{"formula": "tetragonal Co2ZnO4", "sg": "I-4, no. 82", "xc": "r2SCAN+U", "net magnetic moment μ [Bohr magnetons per atom]": 0.00}
{"formula": "monoclinic VCrCoO5", "sg": "C2/c, no. 15", "xc": "r2SCAN", "crystal density [g/cm^3]": 4.42, "crystal binding energy relative to isolated atoms [eV per atom]": 5.48}
{"formula": "cubic CrRbCl3", "sg": "Pm-3m, no. 221", "xc": "r2SCAN", "net magnetic moment μ [Bohr magnetons per atom]": 0.80}
{"formula": "orthorhombic SnHgCs2Po4", "sg": "C222, no. 21", "xc": "HSE06", "theoretical direct band gap [eV]": 0.30}
{"formula": "cubic antiperovskite PbCa3N", "xc": "r2SCAN", "K0 [GPa]": 56}
{"formula": "tetragonal VFeO4", "sg": "P-42_1m, no. 113", "xc": "PBE+U", "crystal density [g/cm^3]": 4.58, "lab value": "VFeO4 (P-1): density = 3650 kg/m³"}
{"formula": "trigonal TaHfAlO6", "sg": "P-31c, no. 163", "xc": "PBE", "net magnetic moment μ [Bohr magnetons per atom]": 0.00}
{"formula": "HgMnF6", "sg": "R-3", "xc": "r2SCAN+rVV10", "K0 [GPa]": 41}
{"formula": "rhombohedral InMn3O5", "sg": "R3m, no. 160", "xc": "r2SCAN+U", "crystal density [g/cm^3]": 5.31, "formation energy with respect to competing phases [meV atom⁻¹]": 16}
{"formula": "orthorhombic NbTa3Te2", "sg": "Pmma, no. 51", "xc": "r2SCAN+rVV10", "remark": "the magnetic order is undecided", "maximum local moment m_max [Bohr magnetons]": 0.15, "Js [T]": 0.03, "abs((N_↑ − N_↓)/(N_↑ + N_↓)) at EF [%]": 33, "energy change from FM to the most stable non-FM ordering [meV per magnetic atom]": 1}
{"formula": "delta-Y2Si2O7", "sg": "Pnma, no. 62", "xc": "HSE06", "theoretical direct band gap [eV]": 7.02}
{"formula": "tetragonal CuCsO", "sg": "I4/mmm, no. 139", "xc": "r2SCAN", "formation energy [eV per atom]": -1.07}
{"formula": "Tl2MgNiF6", "sg": "P4/mmm", "xc": "r2SCAN+U", "average volume per atom [Å^3/atom]": 13.6}
{"formula": "rhombohedral CoZnSe2", "sg": "R3m, no. 160", "xc": "r2SCAN", "formation energy [eV per atom]": -0.57}
{"formula": "LuInO3", "sg": "Pnma", "xc": "r2SCAN", "net magnetic moment μ [Bohr magnetons per atom]": 0.00}
{"formula": "tetragonal Ir8HfSc", "sg": "P4/m, no. 83", "xc": "r2SCAN", "K0 [GPa]": 275}